Relaxed structures from a DFT study of these cases:
- an N vacancy with added H and F near the interface of Si3N4 on Si(001)
- an N vacancy near the interface of Si3N4 on Si(001)

They can include metastable forms and reference structures, such as a clean host or a free molecule. Learned potentials proposed many of the starting structures, and made any amorphous part.

A periodic cell (FH19N71Si163, charge +1), relaxed in HSE06:
254
Lattice="11.5491 0 0 0 11.5491 0 0.5542 0.4135 28.1478" pbc="T T T"
N 6.849 3.521 0.034
Si 6.546 8.935 0.043
N 11.395 4.994 0.102
N 6.537 10.622 0.125
H 0.068 5.972 0.235
N 4.029 3.93 0.471
N 4.146 0.214 0.579
Si 9.697 0.438 0.803
Si 9.916 4.537 0.987
Si 9.702 8.454 0.976
Si 2.474 3.452 1.146
Si 5.63 3.792 1.217
Si 2.541 11.512 1.243
Si 2.816 7.719 1.349
Si 5.633 11.403 1.415
Si 5.206 7.825 1.565
Si 9.96 2.354 2.217
Si 2.123 5.655 2.346
Si 9.768 6.378 2.376
Si 5.884 5.799 2.513
Si 9.625 10.195 2.486
Si 5.986 1.909 2.575
Si 2.168 9.634 2.588
Si 2.266 1.8 2.708
Si 5.714 9.674 2.938
Si 8.033 2.158 3.72
Si 0.186 6.055 3.699
Si 0.2 2.147 3.784
Si 7.874 6.046 3.772
Si 0.1 9.883 3.766
Si 3.965 5.77 3.888
Si 7.824 9.847 3.958
Si 4.146 1.932 4.056
Si 3.841 9.737 4.23
Si 0.19 4.109 5.103
Si 7.935 4.076 5.112
Si 0.175 7.927 5.138
Si 0.171 0.227 5.187
Si 7.899 0.273 5.221
Si 7.859 7.885 5.24
Si 4.054 3.929 5.302
Si 3.957 7.699 5.318
Si 4.011 0.128 5.495
Si 9.839 4.059 6.504
Si 9.819 7.864 6.546
Si 9.819 0.187 6.59
Si 2.07 4.037 6.559
Si 6.03 4.038 6.557
Si 5.94 7.845 6.598
Si 2.03 7.852 6.611
Si 2.017 0.211 6.683
Si 6.021 0.197 6.678
Si 9.828 2.157 7.905
Si 9.833 5.949 7.918
Si 9.822 9.781 7.936
Si 2.051 2.161 7.981
Si 5.992 2.155 7.975
Si 2.07 5.938 7.955
Si 5.987 5.939 7.955
Si 2.08 9.778 7.966
Si 5.987 9.77 7.964
Si 4.024 2.165 9.286
Si 7.93 2.16 9.303
Si 11.699 2.161 9.341
Si 11.725 5.941 9.326
Si 4.028 5.969 9.28
Si 7.918 5.953 9.296
Si 4.034 9.791 9.292
Si 7.905 9.766 9.321
Si 11.729 9.762 9.339
Si 4.039 0.199 10.587
Si 7.92 0.205 10.599
Si 11.733 0.19 10.62
Si 4.025 4.079 10.671
Si 7.907 4.072 10.7
Si 11.731 4.072 10.731
Si 7.917 7.84 10.695
Si 11.743 7.833 10.724
Si 4.043 7.867 10.683
Si 2.124 0.221 11.946
Si 5.975 0.235 11.911
Si 5.947 4.084 12.029
Si 5.979 7.843 12.043
Si 9.826 11.699 11.974
Si 2.132 4.097 12.076
Si 9.817 4.085 12.083
Si 9.82 7.834 12.09
Si 2.135 7.86 12.09
Si 6.07 9.862 13.233
Si 2.172 2.125 13.338
Si 5.917 2.131 13.315
Si 9.837 2.084 13.284
Si 2.102 9.874 13.316
Si 9.843 9.796 13.372
Si 5.941 5.942 13.499
Si 9.791 5.959 13.544
Si 2.159 5.96 13.557
Si 7.886 2.01 14.547
Si 4.127 9.97 14.471
Si 11.774 2.056 14.61
Si 7.915 9.765 14.701
Si 11.759 9.853 14.742
Si 4.041 2.19 14.781
Si 7.831 5.869 14.911
Si 11.751 6.022 14.9
Si 4.083 6.001 15.014
Si 11.632 3.908 16.022
Si 4.148 8.24 15.96
Si 4.152 11.738 15.998
Si 7.947 11.736 15.985
Si 11.708 0.252 16.097
Si 7.871 3.75 16.062
Si 7.791 7.881 16.15
Si 11.845 8.016 16.228
Si 4.131 3.944 16.449
H 9.629 9.818 17.166
Si 9.782 3.17 17.295
Si 9.759 8.323 17.307
Si 2.198 11.628 17.27
Si 9.762 0.707 17.406
Si 1.913 4.028 17.442
Si 2.362 8.627 17.385
Si 6.088 11.689 17.384
Si 5.919 8.53 17.47
Si 6.201 3.218 17.661
F 2.444 1.412 18.202
N 6.102 10.128 18.179
N 2.115 10.192 18.251
N 6.266 1.558 18.453
N 2.754 7.36 18.517
N 5.631 7.366 18.729
H 11.901 0.843 18.914
N 9.759 4.015 18.863
H 6.388 6.705 18.864
H 11.589 7.172 18.87
H 6.832 10.075 18.902
N 6.635 4.323 18.965
N 1.326 4.464 18.984
N 3.997 5.072 19.436
Si 4.168 6.809 19.409
Si 1.35 7.326 19.535
N 11.077 9.902 19.509
Si 9.798 8.672 19.618
Si 9.819 11.122 19.591
Si 8.203 4.056 19.706
Si 11.268 4.161 19.752
Si 1.212 10.154 19.788
N 8.639 9.952 20.077
Si 6.389 1.678 20.23
Si 5.347 4.27 20.201
Si 2.475 4.895 20.301
Si 11.883 1.105 20.386
N 1.65 8.723 20.509
N 7.788 2.621 20.649
N 11.877 2.782 20.608
N 5.073 2.678 20.711
N 1.726 6.327 20.818
N 10.313 0.579 20.858
H 3.98 10.274 20.887
N 1.503 11.475 20.919
N 9.29 7.716 20.993
N 8.382 5.038 21.112
H 6.083 8.639 21.069
H 9.708 1.329 21.186
N 10.951 5.019 21.248
N 4.136 7.144 21.179
N 5.973 0.536 21.505
Si 2.567 7.727 21.53
H 6.504 5.764 21.602
Si 8.312 9.15 21.613
N 5.761 5.08 21.665
Si 9.602 6.124 21.702
N 3.07 4.346 21.821
N 6.587 9.18 21.768
N 3.968 10.385 21.901
Si 11.21 3.463 22.044
Si 8.25 3.595 22.036
Si 4.866 1.76 22.17
Si 4.271 5.685 22.223
Si 5.683 10.549 22.311
Si 2.631 11.441 22.289
N 3.155 1.544 22.381
N 9.739 2.801 22.427
H 11.576 8.747 22.51
Si 2.493 3.071 22.849
H 10.983 11.492 22.832
N 11.293 7.935 23.045
N 2.393 8.075 23.116
N 0.801 3.001 23.192
N 8.951 9.509 23.226
N 9.287 6.388 23.431
N 7.948 3.796 23.745
N 5.425 2.006 23.821
Si 9.808 8.063 23.838
N 10.874 11.486 23.845
N 8.207 0.928 23.872
Si 9.068 2.408 23.945
N 4.209 5.924 23.919
Si 1.093 7.407 23.936
N 2.09 10.818 23.854
N 6.041 10.799 24.014
N 1.357 5.765 24.088
Si 9.211 11.056 24.191
H 4.418 7.904 24.263
Si 2.651 9.225 24.343
N 3.062 3.502 24.381
Si 6.572 0.856 24.457
H 0.601 5.256 24.539
Si 8.38 5.312 24.504
N 4.285 8.806 24.707
Si 11.972 2.725 24.836
Si 2.819 5.178 24.754
Si 0.78 11.518 24.802
N 7.032 6.284 24.901
Si 5.484 5.62 25.028
N 10.266 2.507 25.083
Si 4.45 2.767 25.076
N 1.382 8.408 25.33
Si 5.547 9.748 25.304
N 1.276 1.469 25.539
N 10.083 8.386 25.557
N 5.213 4.119 25.79
N 11.945 4.071 25.892
N 8.781 10.814 25.86
N 9.113 4.877 26.027
N 6.561 0.99 26.195
N 11.882 10.691 26.172
N 3.91 1.702 26.316
Si 10.308 3.717 26.264
N 6.967 8.82 26.294
Si 11.646 9.018 26.273
Si 8.803 9.206 26.363
N 2.802 5.32 26.49
Si 6.754 7.056 26.458
N 4.741 10.556 26.537
N 5.179 6.495 26.57
Si 2.294 1.696 26.948
Si 5.026 0.611 27.01
H 4.029 10.017 27.009
Si 7.987 11.919 27.04
Si 4.426 5.041 27.075
Si 1.409 4.55 27.162
H 10.268 3.24 27.647
Si 8.573 5.072 27.694
N 7.775 6.569 27.704
Si 11.987 11.053 27.846
N 9.025 1.306 27.902
N 2.056 3.164 27.94
N 11.59 9.225 28.038
N 2.022 11.87 28.009
H 7.74 2.967 28.126
H 8.367 7.303 28.081
H 2.993 8.321 28.067
N 8.828 8.984 28.07

A periodic cell (FH19N71Si163, net moment 1 μB), relaxed in HSE06:
254
Lattice="11.5491 0 0 0 11.5491 0 0.5542 0.4135 28.1478" pbc="T T T"
N 6.85 3.522 0.032
Si 6.545 8.934 0.035
N 11.394 4.994 0.096
N 6.538 10.621 0.122
H 0.071 5.971 0.232
N 4.028 3.929 0.465
N 4.146 0.216 0.575
Si 9.696 0.44 0.799
Si 9.915 4.539 0.981
Si 9.7 8.456 0.972
Si 2.473 3.453 1.14
Si 5.629 3.794 1.212
Si 2.54 11.514 1.239
Si 2.816 7.722 1.348
Si 5.634 11.404 1.41
Si 5.207 7.828 1.562
Si 9.958 2.357 2.213
Si 2.124 5.657 2.344
Si 9.768 6.379 2.373
Si 5.882 5.801 2.51
Si 9.624 10.197 2.483
Si 5.984 1.912 2.572
Si 2.168 9.638 2.587
Si 2.264 1.804 2.704
Si 5.714 9.677 2.935
Si 8.03 2.163 3.719
Si 0.186 6.059 3.698
Si 0.199 2.153 3.78
Si 7.873 6.05 3.771
Si 0.1 9.887 3.765
Si 3.965 5.776 3.888
Si 7.823 9.852 3.956
Si 4.144 1.939 4.053
Si 3.841 9.743 4.228
Si 0.19 4.114 5.103
Si 7.933 4.082 5.113
Si 0.175 7.932 5.138
Si 0.17 0.233 5.184
Si 7.898 0.279 5.221
Si 7.858 7.89 5.24
Si 4.053 3.935 5.303
Si 3.956 7.706 5.318
Si 4.008 0.135 5.492
Si 9.838 4.066 6.506
Si 9.819 7.871 6.548
Si 9.819 0.195 6.588
Si 2.07 4.043 6.561
Si 6.029 4.045 6.56
Si 2.029 7.859 6.612
Si 5.939 7.852 6.599
Si 2.016 0.219 6.682
Si 6.018 0.206 6.675
Si 9.828 2.162 7.907
Si 9.833 5.956 7.922
Si 9.823 9.79 7.935
Si 2.05 2.167 7.984
Si 5.99 2.161 7.977
Si 2.07 5.945 7.959
Si 5.987 5.948 7.961
Si 2.079 9.787 7.966
Si 5.983 9.781 7.962
Si 4.023 2.172 9.291
Si 7.928 2.167 9.305
Si 11.699 2.168 9.345
Si 11.724 5.949 9.332
Si 4.028 5.977 9.287
Si 7.919 5.964 9.302
Si 4.032 9.802 9.295
Si 7.903 9.782 9.314
Si 11.729 9.772 9.342
Si 4.035 0.207 10.595
Si 7.918 0.213 10.605
Si 11.733 0.198 10.627
Si 4.023 4.086 10.678
Si 7.907 4.077 10.702
Si 11.733 4.078 10.737
Si 11.745 7.844 10.728
Si 4.041 7.879 10.688
Si 7.918 7.864 10.689
Si 5.973 0.245 11.92
Si 2.122 0.233 11.958
Si 5.948 4.091 12.033
Si 5.984 7.856 12.039
Si 9.824 11.711 11.98
Si 2.131 4.104 12.087
Si 9.816 4.093 12.085
Si 2.135 7.865 12.1
Si 9.816 7.859 12.086
Si 6.068 9.87 13.24
Si 5.91 2.14 13.327
Si 9.844 2.092 13.294
Si 2.1 9.883 13.325
Si 2.167 2.134 13.355
Si 9.857 9.814 13.389
Si 5.936 5.957 13.492
Si 9.784 5.982 13.524
Si 2.158 5.968 13.571
Si 7.886 2.022 14.549
Si 4.124 9.974 14.482
Si 11.771 2.089 14.636
Si 7.918 9.775 14.703
Si 4.038 2.211 14.8
Si 11.773 9.886 14.776
Si 7.829 5.873 14.898
Si 11.724 6.025 14.882
Si 4.097 5.985 15.021
Si 11.66 3.955 16.025
Si 4.138 8.227 15.954
Si 4.157 11.748 15.999
Si 7.964 11.747 15.989
Si 11.764 0.296 16.145
Si 7.867 3.761 16.068
Si 7.786 7.883 16.143
Si 11.838 8.005 16.213
Si 4.068 3.96 16.471
H 9.627 9.817 17.164
Si 9.8 3.197 17.277
Si 9.757 8.32 17.299
Si 2.258 11.602 17.348
Si 9.782 0.73 17.404
Si 2.347 8.579 17.382
Si 6.094 11.695 17.376
Si 1.89 3.83 17.466
Si 5.908 8.53 17.461
Si 6.17 3.234 17.644
N 2.103 10.125 18.248
N 6.096 10.13 18.169
N 6.262 1.562 18.445
F 2.649 1.152 18.476
N 2.745 7.344 18.536
N 5.626 7.368 18.726
H 6.376 6.693 18.839
H 11.92 0.841 18.903
N 9.766 4.022 18.86
H 11.572 7.176 18.9
H 6.823 10.07 18.894
N 6.634 4.323 18.963
N 1.308 4.533 18.991
N 4.002 5.071 19.448
Si 4.165 6.803 19.408
N 11.074 9.894 19.507
Si 1.343 7.29 19.553
Si 9.8 8.666 19.61
Si 9.821 11.119 19.581
Si 8.209 4.053 19.691
Si 11.292 4.172 19.739
Si 1.21 10.127 19.788
N 8.638 9.947 20.07
Si 6.389 1.679 20.216
Si 5.35 4.27 20.2
Si 2.46 4.893 20.287
Si 11.888 1.097 20.374
N 1.634 8.705 20.526
N 7.79 2.616 20.64
N 11.872 2.772 20.602
N 5.078 2.678 20.712
N 10.316 0.569 20.854
N 1.734 6.322 20.857
H 3.975 10.254 20.889
N 1.493 11.453 20.925
N 9.294 7.713 20.993
N 8.38 5.035 21.105
H 6.079 8.626 21.078
H 9.711 1.328 21.16
N 4.145 7.146 21.183
N 10.95 5.013 21.253
N 5.974 0.534 21.499
Si 2.572 7.722 21.535
H 6.5 5.763 21.605
Si 8.313 9.147 21.602
N 5.765 5.071 21.673
Si 9.604 6.115 21.693
N 3.071 4.338 21.816
N 6.588 9.176 21.767
N 3.968 10.379 21.901
Si 11.207 3.455 22.03
Si 8.249 3.591 22.024
Si 4.863 1.756 22.159
Si 4.266 5.676 22.212
Si 5.684 10.548 22.301
Si 2.627 11.434 22.279
N 3.153 1.536 22.377
N 9.735 2.796 22.423
H 11.579 8.726 22.478
Si 2.49 3.068 22.836
H 10.98 11.497 22.826
N 11.297 7.939 23.05
N 2.4 8.075 23.123
N 0.797 2.998 23.186
N 8.949 9.508 23.223
N 9.285 6.388 23.427
N 7.946 3.795 23.739
N 5.421 2.002 23.816
Si 9.808 8.062 23.828
N 10.873 11.486 23.841
N 8.205 0.926 23.872
Si 9.066 2.408 23.936
N 4.205 5.919 23.914
Si 1.096 7.408 23.934
N 2.092 10.818 23.856
N 6.04 10.797 24.01
N 1.354 5.766 24.09
Si 9.21 11.053 24.183
H 4.417 7.906 24.26
Si 2.651 9.226 24.344
Si 6.569 0.855 24.45
N 3.055 3.496 24.376
H 0.594 5.254 24.525
Si 8.379 5.311 24.493
Si 2.816 5.173 24.744
N 4.285 8.803 24.715
Si 11.969 2.723 24.827
Si 0.778 11.516 24.796
N 7.029 6.281 24.896
Si 5.48 5.616 25.019
N 10.263 2.504 25.078
Si 4.446 2.765 25.067
N 1.383 8.406 25.334
Si 5.547 9.749 25.299
N 1.27 1.468 25.539
N 10.082 8.384 25.553
N 5.212 4.114 25.784
N 11.942 4.067 25.889
N 8.781 10.812 25.857
N 9.11 4.877 26.022
N 6.56 0.989 26.191
N 11.878 10.692 26.168
N 3.908 1.702 26.313
Si 10.304 3.715 26.256
N 6.967 8.818 26.292
Si 11.644 9.018 26.268
Si 8.804 9.204 26.357
N 2.801 5.315 26.484
Si 6.751 7.053 26.451
N 4.745 10.555 26.537
N 5.178 6.491 26.565
Si 2.291 1.696 26.942
Si 5.026 0.612 27.004
H 4.028 10.018 27.002
Si 7.986 11.917 27.033
Si 4.425 5.037 27.066
Si 1.407 4.549 27.154
H 10.262 3.243 27.641
Si 8.572 5.072 27.687
N 7.772 6.568 27.7
Si 11.985 11.053 27.84
N 9.022 1.305 27.899
N 2.053 3.164 27.937
N 11.588 9.227 28.036
N 2.021 11.87 28.006
H 7.74 2.968 28.124
H 8.365 7.303 28.073
H 2.993 8.324 28.067
N 8.827 8.982 28.066

A periodic cell (FH19N71Si163, charge -1), relaxed in HSE06:
254
Lattice="11.5491 0 0 0 11.5491 0 0.5542 0.4135 28.1478" pbc="T T T"
N 6.852 3.522 0.029
Si 6.548 8.935 0.034
N 11.394 4.995 0.094
N 6.539 10.623 0.121
H 0.072 5.971 0.236
N 4.03 3.924 0.464
N 4.146 0.222 0.574
Si 9.694 0.44 0.803
Si 9.914 4.537 0.978
Si 9.701 8.458 0.971
Si 2.473 3.452 1.138
Si 5.631 3.79 1.211
Si 2.539 11.515 1.234
Si 2.818 7.714 1.343
Si 5.633 11.402 1.409
Si 5.209 7.823 1.557
Si 9.957 2.354 2.216
Si 2.124 5.65 2.342
Si 9.768 6.375 2.372
Si 5.883 5.795 2.51
Si 9.623 10.193 2.487
Si 5.985 1.907 2.572
Si 2.167 9.632 2.578
Si 2.262 1.8 2.7
Si 5.712 9.671 2.931
Si 8.03 2.152 3.722
Si 0.186 6.046 3.697
Si 0.198 2.142 3.782
Si 7.874 6.038 3.772
Si 0.101 9.875 3.763
Si 3.964 5.763 3.886
Si 4.142 1.927 4.05
Si 7.821 9.84 3.957
Si 3.838 9.73 4.223
Si 0.189 4.1 5.106
Si 7.932 4.068 5.117
Si 0.176 7.917 5.136
Si 0.171 0.218 5.185
Si 7.896 0.264 5.223
Si 7.857 7.876 5.241
Si 4.051 3.921 5.302
Si 3.954 7.692 5.316
Si 4.004 0.121 5.487
Si 9.838 4.046 6.51
Si 9.82 7.85 6.546
Si 9.82 0.174 6.588
Si 2.069 4.025 6.565
Si 6.025 4.025 6.563
Si 2.028 7.84 6.614
Si 5.935 7.832 6.599
Si 2.016 0.2 6.684
Si 6.011 0.186 6.674
Si 9.828 2.138 7.91
Si 9.832 5.936 7.925
Si 9.825 9.767 7.933
Si 2.049 2.147 7.988
Si 5.985 2.138 7.978
Si 2.068 5.926 7.964
Si 5.982 5.927 7.962
Si 2.077 9.767 7.969
Si 5.976 9.76 7.96
Si 4.02 2.147 9.3
Si 7.925 2.135 9.302
Si 7.915 5.936 9.301
Si 11.723 5.925 9.337
Si 4.025 5.951 9.294
Si 11.729 9.748 9.347
Si 4.029 9.773 9.302
Si 7.9 9.751 9.303
Si 11.699 2.144 9.351
Si 4.034 0.178 10.602
Si 7.92 0.174 10.596
Si 11.737 0.173 10.635
Si 7.902 4.044 10.697
Si 4.019 4.06 10.688
Si 11.733 4.053 10.744
Si 7.906 7.838 10.683
Si 11.743 7.82 10.735
Si 4.034 7.85 10.7
Si 5.982 0.206 11.914
Si 2.124 0.204 11.973
Si 5.951 4.063 12.035
Si 5.981 7.816 12.047
Si 9.821 11.684 11.98
Si 2.128 4.079 12.101
Si 9.807 4.066 12.078
Si 2.126 7.822 12.118
Si 9.802 7.829 12.075
Si 6.06 9.833 13.245
Si 5.917 2.099 13.311
Si 9.849 2.067 13.289
Si 2.095 9.846 13.335
Si 2.181 2.103 13.37
Si 9.852 9.78 13.381
Si 5.912 5.923 13.505
Si 9.78 5.957 13.509
Si 2.145 5.93 13.604
Si 7.89 2.005 14.545
Si 4.119 9.923 14.501
Si 11.771 2.057 14.636
Si 7.917 9.75 14.704
Si 4.073 2.177 14.8
Si 11.76 9.821 14.78
Si 7.827 5.848 14.885
Si 11.698 5.953 14.904
Si 4.076 5.918 15.064
Si 4.135 8.169 15.97
Si 4.152 11.716 15.995
Si 7.956 11.728 15.985
Si 11.736 0.244 16.115
Si 7.876 3.743 16.069
Si 11.688 3.887 16.056
Si 7.797 7.855 16.145
Si 11.859 7.935 16.229
Si 4.05 3.888 16.487
H 9.643 9.798 17.166
Si 9.808 3.183 17.265
Si 1.916 4.742 17.292
Si 9.773 8.302 17.297
Si 2.227 11.607 17.308
Si 9.775 0.72 17.397
Si 2.352 8.585 17.405
Si 6.087 11.675 17.376
Si 5.918 8.508 17.461
Si 6.162 3.213 17.616
N 6.102 10.109 18.169
F 2.536 1.272 18.334
N 2.11 10.154 18.261
N 6.267 1.54 18.447
N 2.764 7.419 18.623
N 5.653 7.363 18.749
N 9.761 4.029 18.847
H 6.355 6.629 18.785
H 11.908 0.845 18.894
N 6.619 4.314 18.948
H 6.837 10.053 18.885
N 1.285 4.649 19.002
H 11.578 7.24 18.963
Si 4.184 6.836 19.442
N 3.989 5.11 19.469
N 11.082 9.906 19.518
Si 1.348 7.335 19.62
Si 9.811 8.675 19.607
Si 9.829 11.131 19.575
Si 8.201 4.058 19.669
Si 11.299 4.212 19.708
Si 1.218 10.156 19.796
N 8.647 9.959 20.073
Si 6.388 1.682 20.205
Si 5.337 4.275 20.184
Si 2.438 4.938 20.3
Si 11.89 1.13 20.356
N 7.787 2.624 20.634
N 11.885 2.807 20.576
N 1.64 8.759 20.587
N 5.072 2.68 20.702
N 10.322 0.594 20.845
N 1.751 6.372 20.924
H 3.971 10.266 20.894
N 1.5 11.495 20.92
N 9.301 7.728 20.999
H 9.707 1.349 21.137
N 8.373 5.047 21.088
H 6.081 8.627 21.094
N 10.946 5.037 21.244
N 4.175 7.176 21.216
N 5.976 0.545 21.503
H 6.5 5.754 21.591
Si 2.607 7.768 21.566
Si 8.317 9.159 21.596
N 5.763 5.065 21.667
Si 9.598 6.123 21.681
N 3.066 4.353 21.818
N 6.592 9.19 21.77
N 3.967 10.391 21.907
Si 11.21 3.478 22.006
Si 8.247 3.604 22.006
Si 4.865 1.769 22.154
Si 4.272 5.684 22.21
Si 5.686 10.561 22.3
Si 2.625 11.453 22.279
N 3.158 1.55 22.387
N 9.739 2.817 22.409
H 11.593 8.713 22.447
Si 2.489 3.083 22.83
H 10.977 11.518 22.821
N 11.311 7.963 23.065
N 0.795 3.013 23.173
N 2.422 8.092 23.157
N 8.951 9.52 23.223
N 9.284 6.401 23.42
N 7.948 3.807 23.728
N 5.424 2.014 23.815
Si 9.813 8.075 23.82
N 10.872 11.499 23.837
N 8.208 0.939 23.87
Si 9.071 2.422 23.919
N 4.21 5.922 23.918
Si 1.107 7.427 23.944
N 2.093 10.832 23.863
N 6.043 10.809 24.012
N 1.358 5.784 24.101
Si 9.21 11.063 24.178
H 4.419 7.923 24.269
Si 6.572 0.869 24.447
N 3.05 3.504 24.377
Si 2.657 9.246 24.367
H 0.593 5.27 24.523
Si 8.382 5.321 24.483
Si 2.819 5.182 24.744
N 4.291 8.813 24.736
Si 11.971 2.736 24.814
Si 0.774 11.527 24.794
N 7.03 6.285 24.897
Si 5.483 5.619 25.019
N 10.265 2.516 25.066
Si 4.443 2.772 25.062
Si 5.556 9.762 25.301
N 1.389 8.42 25.353
N 1.266 1.48 25.535
N 10.083 8.39 25.552
N 5.213 4.117 25.785
N 11.944 4.074 25.885
N 8.779 10.819 25.854
N 9.111 4.883 26.016
N 6.562 1 26.192
Si 10.306 3.721 26.246
N 11.867 10.705 26.168
N 3.907 1.708 26.31
N 6.97 8.822 26.292
Si 11.641 9.029 26.269
Si 6.755 7.056 26.45
Si 8.805 9.211 26.353
N 2.804 5.319 26.487
N 4.753 10.566 26.541
N 5.183 6.491 26.571
Si 2.289 1.702 26.936
Si 5.027 0.624 27.003
H 4.04 10.024 27.007
Si 7.986 11.921 27.032
Si 4.428 5.038 27.067
Si 1.409 4.553 27.151
H 10.259 3.243 27.63
Si 8.574 5.074 27.681
N 7.777 6.572 27.698
Si 11.982 11.061 27.84
N 9.022 1.306 27.902
N 2.052 3.166 27.935
N 11.587 9.236 28.037
N 2.02 11.874 28
H 7.743 2.969 28.12
H 8.373 7.305 28.07
H 2.995 8.313 28.061
N 8.83 8.987 28.063
